[r²SCANh] zinc silicate phase II: formation enthalpy = -2.3 eV per atom [measured: Zn2SiO4 (willemite, R-3): formation enthalpy -1636.5 kJ/mol, or -2.423 eV/atom (298 K)]
[r²SCAN] cubic TiRh2Be in Fm-3m: formation enthalpy = -0.9 eV per atom
[r²SCAN+rVV10] Ba6Rh2Ag in C2/m: formation enthalpy = -0.2 eV per atom
[r²SCAN] cubic Y4GeS3 in Pm-3m: formation enthalpy = -2.0 eV per atom
[GGA-PBEsol] tetragonal rubidium tetraperoxotantalate in I-42m: formation enthalpy = -1.5 eV per atom
[r²SCAN] tetragonal BaPtIn6 in P4/mmm: formation enthalpy = -0.5 eV per atom
[r²SCAN+rVV10] tetragonal ScTiSb in I4/mmm: formation enthalpy = -0.8 eV per atom
[r²SCAN] triclinic Rb4HfO4 in P-1: formation enthalpy = -2.2 eV per atom